[r2SCAN+rVV10] α-cristobalite SiO2(101) with 4.9 single silanols per nm², band of the bend of OH bonded to Al and Si (one mode per cell) at the reacting site after the step O-SiMe3* + AlCl3 → O-AlCl2* + SiMe3Cl (earlier: SiMe3(NMe2) binds at O-H and loses NMe2 as HNMe2), 1.6 nm² cell (remark: such values missed their lab check in r2SCAN+rVV10; the product may have lower forms): harmonic wavenumber = 1262 cm-1, harmonic wavenumber with D in place of H = 953 cm-1
[DFT-PBEsol] hydroxylated m-HfO2(-111) with 2.3 terminal and 2.3 bridging OH groups per nm², band of the umbrella of CH3 bonded to C (mixed with the bend of CH bonded to two C and Ru; C-C stretch of CH bonded to two C and Ru; one mode per cell) at the reacting site after the step O-H* + Ru(EtCp)(dmpd) → O-Ru(EtCp)* + Hdmpd (dmpd = 2,4-dimethylpentadienyl), 1.3 nm² supercell (remark: such values missed their lab check in r2SCAN+rVV10; the product may have lower forms): harmonic wavenumber = 1333 cm-1